DFT results

AuInTe2 (space group R-3m) by GGA-PBEsol => density 9.115 g/cm³, mean distance to the nearest neighbour 2.916 Å, lattice constant a 4.184 Å, lattice constant c 20.44 Å, mean distance from the Au site to its 6 nearest neighbours 2.874 Å
ordered In0.5Al0.5P0.25Sb0.75 (space group R3m) by LDA => density 4.898 g/cm³, mean distance to the nearest neighbour 2.596 Å, lattice constant a 4.329 Å, lattice constant c 42.61 Å, mean distance from the P site to its 4 nearest neighbours 2.516 Å